Computed values

Compound	Symmetry	Method	Remark	Alloy formation enthalpy from the Pm-3m parent compounds BaTiO<sub>3</sub> and BaZrO<sub>3</sub> [meV/atom]
cubic Ba<sub>2</sub>ZrTiO<sub>6</sub> (barium zirconium titanium oxide)	Fm-3m	SevenNet-0 (machine-learned potential)	-	-3.606
Ba4ZrTi3O12	Im-3m	PBEsol	doubtful: the cell and its end members may not have kept one structure	6.276
cubic Ba<sub>4</sub>Zr<sub>3</sub>TiO<sub>12</sub> (barium zirconium titanium oxide)	Im-3m	PBE	doubtful: it includes the strain energy of another functional's geometry	7.006